Compound & Space group & Theory & Result \\
\hline
LaCu3Co4O12 & Im-3 & r2SCAN+U & CBM effective mass 1.70 m_e \\
In1 Rh3 S2 Sn1 & R-3m & r²SCAN & heat of formation -0.61 eV per atom \\
Co3 Y7 & P21 & r²SCAN & net magnetic moment μ 0.00 μB/atom \\
Cu1 Hf1 Ir1 Ti1 & F-43m & r²SCAN & Drude plasma frequency 3.92 eV; r.m.s. Fermi speed 3.24 ×10⁵ m/s; figure of merit ρ0λ 11.5 ×10⁻¹⁶ Ω m²; current spin polarization -6 % \\